First-principles data

When Mn2AlN4 (space group Fd-3m, no. 227) is calculated with DFT (r2SCAN), the maximum on-site magnetic moment is 2.57 μB, the saturation magnetic polarisation J_s is 0.87 T, the modulus of the electron spin polarization P(E_F) is 100 % and the energy advantage of parallel spin alignment over the best alternative arrangement is 59 meV per magnetic atom.
When LiMn2O2(AsO4) (space group P-1, no. 2) is calculated with r2SCAN+U, the maximum on-site magnetic moment is 3.29 μB and the energy advantage of parallel spin alignment over the best alternative arrangement is -43 meV per magnetic atom.
When Li4FeO5 (space group P-1, no. 2) is calculated with DFT (r2SCAN), the maximum on-site magnetic moment is 2.23 μB, the saturation magnetic polarisation J_s is 0.00 T and the energy advantage of parallel spin alignment over the best alternative arrangement is -29 meV per magnetic atom.
We ran r2SCAN+U on Sr4FeO5 (space group Cmcm, no. 63) and found that its maximum on-site magnetic moment is 3.30 μB, its saturation magnetic polarisation J_s is 0.00 T and its energy advantage of parallel spin alignment over the best alternative arrangement is -74 meV per magnetic atom.
When CsMoBr3 (space group I4/mcm, no. 140) is calculated with r2SCAN+U+rVV10 (remark: the magnetic order is undecided), the maximum on-site magnetic moment is 3.02 μB, the saturation magnetic polarisation J_s is 0.28 T and the energy advantage of parallel spin alignment over the best alternative arrangement is 0.0 meV per magnetic atom.
Experiment gives FeCO3 (R-3c) an ordered moment of 5 μB (calcite type, for Fe, neutron diffraction). We ran DFT (PBE) on siderite (FeCO3) (space group R-3c) and found that its maximum on-site magnetic moment is 3.37 μB, its saturation magnetic polarisation J_s is 0.00 T and its energy advantage of parallel spin alignment over the best alternative arrangement is -16 meV per magnetic atom.
We ran DFT (r2SCAN) on Li2OsTaO6 (space group Pc, no. 7) and found that its maximum on-site magnetic moment is 1.12 μB, its saturation magnetic polarisation J_s is 0.00 T and its energy advantage of parallel spin alignment over the best alternative arrangement is -262.4 meV per magnetic atom.
When Nd2Tl (space group P63/mmc) is calculated with DFT (PBE) (remark: 4f moments left out), the maximum on-site magnetic moment is 0.28 μB, the saturation magnetic polarisation J_s is 0.10 T, the modulus of the electron spin polarization P(E_F) is 38 % and the energy advantage of parallel spin alignment over the best alternative arrangement is 5 meV per magnetic atom.